Q: What does DFT-r2SCAN give for a near-interface Si2O≡Si• center with added F in HfSiO4/Si(001) (interface 2 (lower Si(001) face in contact with HfSiO4), 0.6 Å into the Si) (remark: one site in one model; the site was built around H, so may be tight; a lower structure may be missing; not checked against measurements)?
A: The binding energy (positive if bound) relative to interstitial F 8.0 Å into the Si (Fermi level at the VBM of Si) is 2.86 eV, the binding energy (positive if bound) relative to interstitial F 8.0 Å into the Si (Fermi level at mid-gap of Si) is 3.33 eV and the binding energy (positive if bound) relative to interstitial F 8.0 Å into the Si (Fermi level at the CBM of Si) is 3.37 eV.